| Formula | System | Theory | Mixing energy relative to isostructural WMoS3Se and WSnS3Se sheets [meV/atom] |
|---|---|---|---|
| W2SnMoS6Se2 | sheet | SevenNet-l3i5 (machine-learned potential) | 31.74 |